{"formula": "am-In2O3", "case": "O atom (of those within 4 Å) whose 1s level changes most at an O vacancy (charge 0)", "xc": "HSE06 on r2SCAN geometries", "remark": "such values missed their lab check; a learned potential made the glass; most sites may ionize in a larger cell; some sites aren't minima in HSE06; some sites include a lasting rearrangement of the glass", "average absolute ¹⁷O quadrupole coupling constant C_Q for 12 sites [MHz]": 3.94, "¹⁷O C_Q magnitude (min of 12 sites) [MHz]": 1.47, "max abs(C_Q) of ¹⁷O over 12 sites [MHz]": 6.13, "site-to-site variation in the absolute ¹⁷O quadrupole coupling constant C_Q (1σ, 12 sites) [MHz]": 1.35, "size of the quadrupole coupling C_Q of ¹⁷O (mean over the 5 sites where it's bonded to 3 In) [MHz]": 4.99, "size of the quadrupole coupling C_Q of ¹⁷O (mean over the 7 sites where it's bonded to 4 In) [MHz]": 3.19}
{"formula": "Co-doped Cu(111)/bilayer graphene coincidence interface", "case": "one solute atom in 0.66 nm², cells matched 12:13 at the surfaces, in-plane twist 16.1°, graphene strains -1.5% and -1.5%", "xc": "r2SCAN+rVV10", "remark": "not checked against measurements; an idealized interface, with no sites tried inside the graphene", "solute segregation energy to the free Cu fracture surface relative to a substitutional site in bulk Cu (negative if bound) [eV]": 0.01}
{"formula": "Si–O bond-breaking step in the wet etching of SiO2 (modeled by the SiF3-OSiH3 cluster) by aqueous HF with HCl", "case": "microsolvated by 3 additional H2O, c(preassociated etchant) = 1 mol/L, associative path", "xc": "PBE0-D3(BJ)/SMD//B3LYP-D4", "remark": "this method missed its lab check; the change with temperature is unreliable", "log10(k_Eyring/s⁻¹) per bond at 80 °C with 1 mol/L pre-associated etchant": 4.2}
{"formula": "H_i in a-In-Ga-Zn-O (In:Ga:Zn = 2:1:2)", "case": "sample mean, E_F at the conduction-band edge, referenced to ½H2", "xc": "HISS", "remark": "a learned potential made the glass; not checked against measurements", "formation energy of the most favorable site in the +1 charge state [eV]": -1.07, "formation energy at the most stable site in charge state -1 (hydride only at charge -1) [eV]": 0.46}
{"formula": "regular germanium-germanium bond near the interface of GeO2 on Ge(001)", "case": "1.1 Å into the Ge from interface 1, total charge +1, reaction: Ge-H-Ge → Ge-Ge + H on a nearby anion", "xc": "HISS + transition-state theory with a kT/h prefactor", "remark": "one path at one site in one model; more than one step, with one saddle converged; the products have a lower arrangement; not checked against measurements", "log10 of the ZPE-corrected reverse rate constant in s⁻¹ at 125 °C": -5.1, "log10 of the ZPE-corrected reverse rate constant in s⁻¹ at 400 °C": 2.5}
{"formula": "5-layer stack of GaS in AbbA BccB AbbA BccB AbbA stacking", "case": "stacking written from the bottom layer up, anion sites capitalized", "xc": "optB86b-vdW", "remark": "not checked against measurements", "energy of the valence band top measured from the vacuum level above [eV]": -5.836, "conduction band edge E_c relative to the vacuum level on the upper side [eV]": -4.093}
{"formula": "tetragonal P42/nmc HfO2 with La substituting 18.8% of the cation sites and charge-compensating vacancies on 4.69% of the O sites", "case": "unstressed, disorder represented by a single Hf26La6O61 quasirandom cell", "xc": "r2SCAN", "remark": "the same calculation in r2SCAN+rVV10 missed its lab check; the polar phase is strongly distorted; the tetragonal cell is distorted, and is tetragonal only on average", "ΔE relative to the polar Pca2_1 phase [meV per formula unit]": -44.3}
{"formula": "neutral O atom interacting with a neutral Ba atom in vacuum", "case": "lowest-energy state found, with respect to the isolated atoms", "xc": "scalar-relativistic CCSD(T)", "remark": "not checked against measurements", "interaction potential at an internuclear distance of 1.1 Å [eV]": 37.69, "interaction potential at an internuclear distance of 1.2 Å [eV]": 19.98, "interaction potential at an internuclear distance of 1.3 Å [eV]": 9.412, "interaction potential at an internuclear distance of 1.4 Å [eV]": 3.098, "interaction potential at an internuclear distance of 1.5 Å [eV]": -0.694, "interaction potential at an internuclear distance of 1.6 Å [eV]": -2.971}
{"formula": "SiOCH, modeled as methylated amorphous SiO2 with 2.8 Si-CH3 and 1.4 OH per nm²", "case": "reaction Ru(tmm)(CO)3 → Ru(tmm)(CO)2* + CO (Ru(tmm)(CO)3 = tricarbonyl(trimethylenemethane)ruthenium) at a full inhibitor layer of 1,3-dimethylimidazol-2-ylidene (bound by IMe + H* → C5H9N2*; 0.7 per nm²), 1.45 nm² supercell, gas pressure 10 Pa", "xc": "transition-state theory on ωB97M-V//r2SCAN+rVV10", "remark": "not checked against measurements; an unconfirmed saddle; one patch of a glass that a learned potential made; the slab may have a lower form; with estimated vibrations", "Arrhenius activation energy for reaction from the adsorbed state (250 °C) [eV]": 1.64, "log10 of the rate constant from the adsorbed state in s⁻¹ at 250 °C": -2.7, "log10 of the back-reaction rate constant in s⁻¹ at 250 °C": 7.0, "log10 of the reaction probability per surface collision at 250 °C": -15.7}
{"formula": "formation of the SiCl2I⁺/Cl⁻ ion pair in electron collisions with free SiCl3I molecules", "xc": "B2GP-PLYP-D3(BJ)//ωB97X-D3(BJ)", "remark": "not checked against measurements", "thermodynamic threshold energy at 0 K [eV]": 8.51}
{"formula": "wurtzite AlN doped with 16.7% Lu on the cation sites", "case": "(0001) film, ε_xx = ε_yy = -1%, single SQS cell (Al40Lu8N48)", "xc": "r2SCAN", "remark": "not checked against measurements", "ε_11^S (static, ⊥ c)": 8.49, "static relative permittivity ε_r along c at constant strain": 10.38}
{"formula": "gaseous In(tBu)3", "case": "name: tris(tert-butyl)indium", "xc": "ωB97M-V//ωB97X-D3(BJ)", "positive-ion energy change on relaxing from the neutral's geometry [eV]": -0.82}
{"formula": "wurtzite Al0.67Sc0.33N with Zn on 4.17% of the cation sites and Hf on 4.17% of the cation sites", "case": "stress-free, one quasi-random Al28Sc16Hf2Zn2N48 cell, single domain", "xc": "PBEsol", "remark": "not checked against measurements", "piezoelectric stress coefficient e33 [C/m²]": 2.95, "piezoelectric stress coefficient e31 [C/m²]": -0.77, "piezoelectric stress coefficient e15 [C/m²]": -0.24, "thin-film piezoelectric stress constant e31,f (clamped) [C/m²]": -3.18}
{"formula": "3C-SiC", "sg": "F-43m, #216", "case": "Ba atom occupying a C lattice site (Ba_C), charge state +4, free-carrier scattering neglected, defect concentration 1 × 10²⁰ cm⁻³", "xc": "r2SCAN + T-matrix and Boltzmann transport", "remark": "this method missed its lab check on dopants that give free carriers; the defect's scattering is probably a little low", "k_L (T = 300 K, boundary scattering length 20 nm) [W m⁻¹ K⁻¹]": 26.0, "k_L (T = 300 K, boundary scattering length 100 nm) [W m⁻¹ K⁻¹]": 54.1, "k_L (T = 300 K, boundary scattering length 1000 nm) [W m⁻¹ K⁻¹]": 89.4}
{"formula": "gas-phase reaction GeH2I2 → GeH2I + I", "xc": "a collision-limit estimate on r2SCAN-D4//PBE0-D3(BJ)", "remark": "not checked against measurements", "log₁₀ of the upper-bound high-pressure-limit rate coefficient in s⁻¹ at 200 °C": -11.0, "log₁₀ of the upper-bound high-pressure-limit rate coefficient in s⁻¹ at 300 °C": -6.2, "log₁₀ of the upper-bound high-pressure-limit rate coefficient in s⁻¹ at 400 °C": -2.7}
{"formula": "hydroxyl-covered wurtzite ZnO(0001) (bridging OH coverage 5.6 nm⁻²)", "case": "reaction OH* + BuSH → SBu* + H2O (BuSH = butanethiol), 1.08 nm² supercell, gas pressure 10 Pa", "xc": "transition-state theory on rev-vdW-DF2//r2SCAN+rVV10", "remark": "this method missed its lab check on sticking probabilities; an upper limit; no saddle was found; the polar slab has an unscreened field; with estimated vibrations", "log10 of the reaction probability per surface collision at 250 °C": 0.0}
{"formula": "amorphous InGaZnO4", "case": "O atom (of a hydroxyl; neighbours Ga at 1.91 Å (which has 4 O), In at 2.21 Å (6 O); H at 0.974 Å; 0.97 Å from the defect) at interstitial H (charge -1; as a hydroxyl; nearest metals Ga at 2.5 Å, Ga at 2.7 Å, In at 2.7 Å, Zn at 2.7 Å and Ga at 2.8 Å)", "xc": "LAK ΔSCF on r2SCAN geometries", "remark": "a learned potential made the glass; it may ionize in a larger cell; metals trap two of the electrons, and in HSE06 such forms are almost never as stable as charge +1; includes a lasting rearrangement of the glass; without the cell's charged background, about 0.2 eV higher per unit of positive charge", "O 1s core-level binding energy shift relative to the O average in the defect-free film [eV]": 1.76}
{"formula": "gas-phase dissociative electron attachment e⁻ + Zr(MeCp)2Me → Zr(MeCp)2⁻ + CH3", "xc": "PBE0-D3(BJ)//ωB97X-D3(BJ)", "remark": "not checked against measurements", "thermodynamic threshold energy at 0 K [eV]": 2.44}
{"formula": "orthorhombic NiSi", "sg": "Pnma, #62", "case": "randomly distributed Ni vacancies, concentration 6% on the nickel sublattice, 3.1 per 100 sites overall", "xc": "LDA on PBEsol geometries", "g(E_F), electronic density of states per atom at the Fermi level [states/(eV atom)]": 0.27}
{"formula": "gaseous Nb(NEt2)3", "case": "name: tris(diethylamido)niobium", "xc": "ωB97X-D3(BJ)", "E_ZPE [eV]": 11.366}
{"formula": "the reaction SiCl* + H* → HCl* + Si* on Si-terminated Mo3Si(110)", "xc": "rev-vdW-DF2", "remark": "this method missed its lab check; only an estimate, as no saddle converged", "E_TS − E_IS, with the reactants adsorbed separately as the initial state [eV]": 1.11}
{"formula": "parallel-plate capacitor of wurtzite-type Al0.67Sc0.33N(0001) with both Al(111) plates grounded", "case": "8 cation planes thick, ordered alloy with zigzag chains of the rarer cation, fcc Al strained to fit the film, abrupt single-domain model, with 1/3 N removed and 1/3 O added for each outermost cation at its top interface, polarized toward the top interface", "xc": "LDA on r2SCAN+rVV10 geometries", "remark": "not checked against measurements; an electrode reconstructed; a band edge may be pinned at the Fermi level", "out-of-plane E-field in the film (negative if depolarizing) [MV/cm]": -2.6}
{"formula": "In adatom on a free-standing 1H-MoS2 monolayer with a single top-side S vacancy, biaxially stretched by 4%", "case": "as adsorbed, incident from above", "xc": "r2SCAN+rVV10", "remark": "this method missed its lab check", "z − z_mid, with z_mid the mid-plane of the sheet [Å]": 2.18}
{"formula": "neutral Pd atom interacting with a neutral Hf atom in vacuum", "case": "putative electronic ground state", "xc": "scalar-relativistic r2SCAN", "splitting between the two lowest-energy electron configurations found (R = 0.4 Å) [eV]": 0.43, "splitting between the two lowest-energy electron configurations found (R = 0.45 Å) [eV]": 0.03, "splitting between the two lowest-energy electron configurations found (R = 0.5 Å) [eV]": 0.36, "splitting between the two lowest-energy electron configurations found (R = 0.6 Å) [eV]": 0.14, "splitting between the two lowest-energy electron configurations found (R = 0.7 Å) [eV]": 0.67, "splitting between the two lowest-energy electron configurations found (R = 0.8 Å) [eV]": 0.27}